DFT results

compound & symmetry & system & functional & remark & result \\
\hline
SnIn6 & R-3 & (11-20) slab, thickness t = 14.0 Å & GGA-PBEsol & - & E_surf 0.39 J/m2 \\
In8P3As2Sb3 & Cm & neutral V_In (site 3 of 8), periodic cell with 48 atoms & GGA-PBEsol & doubtful: the moment doesn't fit the electron count, so bands are partly filled on this k-mesh & net spin magnetic moment per cell 0.556 μ_B; maximum site-projected spin moment 0.092 μ_B \\
AlPt3Fe2 & Cmmm & (010) slab, thickness t = 17.5 Å & HISS & doubtful: it includes the strain energy of another functional's geometry & E_surf 2.01 J/m2 \\
Sn3La5Cl & P6_3/mcm & neutral N_i, periodic cell with 36 atoms & r2SCAN meta-GGA & - & maximum atomic displacement in the host lattice 0.253 Å \\
Ba3Pt4Sn4 & I-42m & - & HSE06 hybrid DFT & - & DOS near E_F (about ±0.4 eV) 0.546 states/eV per atom \\
TiMo3Se5Te3 & P1 & neutral Mo vacancy (site 1 of 3), 24-atom cell & r2SCAN+rVV10 & - & mean radial displacement of the defect's first coordination shell (positive outward) -0.024 Å; maximum atomic displacement in the host lattice 0.288 Å \\
CoFeLaAsN & Cmc2_1 & - & GGA-PBEsol & - & V/N 14.0 Å^3/atom \\
MnAgBr3 & C2/m & Hg_Ag, x_Hg = 25% & GGA-PBEsol & - & net spin magnetic moment per cell 19 μ_B; maximum site-projected spin moment 4.474 μ_B \\
Ru2YCP & Cmcm & - & HSE06 hybrid DFT & - & DOS near E_F (about ±0.2 eV) 0.251 states/eV per atom \\
Ag2SeS3Ta2O14 & Pm & - & HSE06+D3 & - & theoretical density 5.153 g/cm³; mean nearest-neighbor separation 1.703 Å; a-axis length 6.762 Å; b lattice parameter 7.170 Å; cell parameter along the c axis 6.855 Å; cell angle beta (conventional cell) 108.7 degrees \\
PdAg2O2 & C2/m & (110) slab, thickness t = 5.6 Å & HSE06 hybrid DFT & doubtful: the cells may differ in a second way, such as a distortion that only some of them made, so their differences needn't come from the stated change & E_surf 1.18 J/m2 \\
ZrPdAg & I4mm & - & GGA-PBEsol & - & frequency of the lowest Γ-point optical mode (negative values denote imaginary frequencies) 134.3 1/cm \\
ZnMgSr2 & - & (110)-oriented film, ~8 Å thick, outermost Mg replaced by Tl & GGA-PBEsol & - & mean nearest-neighbor separation 3.324 Å; distance between the outermost atomic planes 5.694 Å; nearest-neighbor distance between a substituted site and the rest of the film 3.400 Å \\
Pd2InAl & P4/mmm & - & HSE06 hybrid DFT & doubtful: it includes the strain energy of another functional's geometry & ΔH_f -0.89 eV per atom \\
Bi2PoSe2 & R3m & sheet, 3 layers & TASK & doubtful & vacuum work function 6.20 eV \\
TaPt6Al & P4/mmm & - & r2SCAN meta-GGA & - & a-axis length 3.940 Å; cell parameter along the c axis 7.841 Å \\
PtTaTe5 & Cmcm & 2D sheet, 2 layers thick & rev-vdW-DF2 & - & theoretical VBM–CBM gap 0.00 eV \\
Cu4Ni4Rh & I4/mmm & - & r2SCAN meta-GGA & - & total magnetic moment per atom 0.34 Bohr magnetons per atom \\
V2Hf2C3 & C2/m & - & r2SCAN+SOC & - & DOS near E_F (about ±0.4 eV) 0.392 states/eV per atom \\
Zr3NO & R-3 & neutral Zr_i, 30-site supercell, all Δμ = 0 relative to the elemental phases & GGA-PBEsol & - & E_form 5.17 eV \\
MgInZn2 & P-1 & - & HISS & - & V/N 19.3 Å^3/atom \\
Cu2YO4 & I4_1/a & Gd_Y, on 1 of 4 sublattice sites & GGA-PBEsol & - & DOS near E_F (about ±0.4 eV) 0.394 states/eV per atom; spin polarization P close to the Fermi level 23.97 %; net spin magnetic moment per cell 10.45 μ_B; maximum site-projected spin moment 6.896 μ_B \\
In3NiLa3Ge2 & P-62m & - & MACE-MPA-0 (machine-learned potential) & - & incompressibility 62 GPa \\
BaSrAg2Zn2 & P-3m1 & - & r2SCAN meta-GGA & - & V/N 27.5 Å^3/atom \\